An In atom (bonded to 5 O; to 6 O without the defect; 2.50 Å from the defect) at an O vacancy holding two H (charge +2; as one H on metal and a hydroxyl; the missing O was bonded to 1 In, 1 Ga and 1 Zn; nearest metals Zn at 1.9 Å, Ga at 2.0 Å, In at 2.5 Å, Ga at 2.7 Å and Ga at 3.1 Å) in amorphous InGaZnO4 was studied in LAK on r2SCAN geometries (remark: such values missed their lab check, which had only other elements; a learned potential made the glass), where its quadrupole coupling constant C_Q of ¹¹⁵In equals 246 MHz.
Within HSE06 on r2SCAN geometries, an In atom (bonded to 5 O at 2.07 to 2.31 Å) in amorphous mixed oxide of indium, gallium and zinc in the atomic proportions 2:2:1 (defect-free, quenched sample 1) (remark: such values missed their lab check, which had only other elements; a learned potential made the glass) is found to have a quadrupole coupling constant C_Q of ¹¹⁵In of -237 MHz.
Within LAK on r2SCAN geometries, an In atom (bonded to 5 O; to 4 O without the defect; 3.37 Å from the defect) at interstitial H (charge -1; as H on metal; nearest metals In at 1.8 Å, In at 1.9 Å, Ga at 3.1 Å, In at 3.2 Å and In at 3.4 Å) in amorphous oxide of In and Ga in the atomic ratio 3:1 (remark: such values missed their lab check, which had only other elements; a learned potential made the glass; usually not the lowest form at this charge; includes a lasting rearrangement of the glass) is found to have a quadrupole coupling constant C_Q of ¹¹⁵In of -419 MHz.
An In atom (bonded to 5 O; 3.83 Å from the defect) at interstitial H (charge +1; as a hydroxyl; nearest metals Zn at 2.5 Å, In at 2.5 Å, Zn at 2.7 Å, In at 2.8 Å and Ga at 3.5 Å) in amorphous mixed oxide of indium, gallium and zinc in the atomic proportions 3:1:2 was studied in HSE06 on r2SCAN geometries (remark: such values missed their lab check, which had only other elements; a learned potential made the glass; includes a lasting rearrangement of the glass), where its quadrupole coupling constant C_Q of ¹¹⁵In equals -161 MHz.
Within HSE06 on r2SCAN geometries, an In atom (bonded to 6 O; 2.56 Å from the defect) at interstitial H (charge -1; as a hydroxyl; nearest metals In at 2.6 Å, Zn at 2.6 Å, In at 2.7 Å, In at 2.8 Å and Zn at 2.9 Å) in amorphous mixed oxide of indium, gallium and zinc in the atomic proportions 10:1:1 (remark: such values missed their lab check, which had only other elements; a learned potential made the glass; it may ionize in a larger cell; metals trap two of the electrons, and in HSE06 such forms are almost never as stable as charge +1) is found to have a quadrupole coupling constant C_Q of ¹¹⁵In of 147 MHz.
Within HSE06 on r2SCAN geometries, an In atom (bonded to 6 O; 3.91 Å from the defect) at interstitial H (charge +1; as a hydroxyl; nearest metals In at 2.6 Å, In at 2.8 Å, In at 2.9 Å, In at 3.2 Å and In at 3.3 Å) in amorphous In2O3 (remark: such values missed their lab check, which had only other elements; a learned potential made the glass) is found to have a quadrupole coupling constant C_Q of ¹¹⁵In of -78 MHz.
Within HSE06 on r2SCAN geometries, an In atom (bonded to 6 O; 3.92 Å from the defect) at an O vacancy holding one H (charge +1; as H on metal; the missing O was bonded to 1 In, 1 Ga and 1 Zn; nearest metals Ga at 1.8 Å, In at 2.1 Å, Zn at 2.4 Å, In at 3.2 Å and Zn at 3.3 Å) in amorphous mixed oxide of indium, gallium and zinc in the atomic proportions 4:2:3 (remark: such values missed their lab check, which had only other elements; a learned potential made the glass) is found to have a quadrupole coupling constant C_Q of ¹¹⁵In of 197 MHz.
An In atom (bonded to 6 O; 2.85 Å from the defect) at interstitial H (charge +1; as a hydroxyl; nearest metals In at 2.7 Å, Ga at 2.7 Å, In at 2.7 Å, Ga at 2.8 Å and In at 2.9 Å) in amorphous oxide of In and Ga in the atomic ratio 1:1 was studied in HSE06 on r2SCAN geometries (remark: such values missed their lab check, which had only other elements; a learned potential made the glass; includes a lasting rearrangement of the glass), where its quadrupole coupling constant C_Q of ¹¹⁵In equals 208 MHz.
An In atom (with a share of the trapped electrons; neighbours O at 2.19, 2.19, 2.19 and 2.37 Å; nearest metal In at 2.86 Å; 2.92 Å from the defect) at an O vacancy holding one H (charge -1; as H on metal; the missing O was bonded to 1 In and 2 Zn; nearest metals Zn at 1.9 Å, Zn at 2.3 Å, Zn at 2.9 Å, In at 2.9 Å and Zn at 3.3 Å) in amorphous mixed oxide of indium, gallium and zinc in the atomic proportions 1:1:2 was studied in HSE06 on r2SCAN geometries (remark: such values missed their lab check, which had only other elements; a learned potential made the glass; it may ionize in a larger cell; metals trap two of the electrons, and in HSE06 such forms are almost never as stable as charge +1; includes a lasting rearrangement of the glass), where its quadrupole coupling constant C_Q of ¹¹⁵In equals 337 MHz and its asymmetry parameter η of the electric field gradient tensor equals 0.38.
Within HSE06 on r2SCAN geometries, an In atom (bonded to 5 O; to 6 O without the defect; 2.46 Å from the defect) at an O vacancy holding one H (charge -1; as H on metal; the missing O was bonded to 2 In, 1 Ga and 1 Zn; nearest metals Zn at 1.8 Å, In at 1.8 Å, Zn at 2.5 Å, In at 2.7 Å and In at 3.5 Å) in amorphous mixed oxide of indium, gallium and zinc in the atomic proportions 4:1:1 (remark: such values missed their lab check, which had only other elements; a learned potential made the glass; it may ionize in a larger cell; metals trap two of the electrons, and in HSE06 such forms are almost never as stable as charge +1) is found to have a quadrupole coupling constant C_Q of ¹¹⁵In of 320 MHz.
Within r2SCAN meta-GGA, an In atom (bonded to 5 O and 1 H; to 5 O without the defect; 2.17 Å from the defect) at interstitial H (charge -1; as H on metal; nearest metals In at 1.8 Å, In at 2.2 Å, Ga at 2.9 Å, In at 3.0 Å and Zn at 3.7 Å) in amorphous mixed oxide of indium, gallium and zinc in the atomic proportions 3:1:1 (remark: such values missed their lab check, which had only other elements; a learned potential made the glass; usually not the lowest form at this charge; includes a lasting rearrangement of the glass; the sign means little, as η is near 1) is found to have a quadrupole coupling constant C_Q of ¹¹⁵In of 294 MHz and an asymmetry parameter η of the electric field gradient tensor of 1.
Within HSE06 on r2SCAN geometries, an In atom (bonded to 6 O at 2.11 to 2.35 Å) in amorphous In-Ga-Zn oxide (In:Ga:Zn = 5:1:3) (defect-free, quenched sample 2) (remark: such values missed their lab check, which had only other elements; a learned potential made the glass; the sign means little, as η is near 1) is found to have a quadrupole coupling constant C_Q of ¹¹⁵In of 134 MHz.